## BaCu3 in R-3
the learned potential PET-MAD, at its own relaxed structure and not DFT's results
volume after relaxation with a machine learning potential: 22.93 Å³ per atom
formation energy ΔE_f with structures relaxed and evaluated by a machine-learned interatomic potential: 0.065 eV per atom
formation energy with respect to competing phases, with relaxations and energies from the same ML interatomic potential: 103 meV/atom

## TcO3H4Cl2 in I222
the learned potential PET-MAD, at its own relaxed structure and not DFT's results
volume after relaxation with a machine learning potential: 12.58 Å³ per atom
formation energy ΔE_f with structures relaxed and evaluated by a machine-learned interatomic potential: -1.086 eV per atom
formation energy with respect to competing phases, with relaxations and energies from the same ML interatomic potential: 9 meV/atom

## Ba3B2O6 in C2/c
the learned potential PET-MAD, at its own relaxed structure and not DFT's results
volume after relaxation with a machine learning potential: 16.26 Å³ per atom
formation energy ΔE_f with structures relaxed and evaluated by a machine-learned interatomic potential: -3.061 eV per atom
formation energy with respect to competing phases, with relaxations and energies from the same ML interatomic potential: -98 meV/atom

## Li2Cu6S5 (lithium copper sulfide) in R-3m, rhombohedral
the learned potential PET-MAD, at its own relaxed structure and not DFT's results
volume after relaxation with a machine learning potential: 15.36 Å³ per atom
formation energy ΔE_f with structures relaxed and evaluated by a machine-learned interatomic potential: -0.487 eV per atom
formation energy with respect to competing phases, with relaxations and energies from the same ML interatomic potential: 61 meV/atom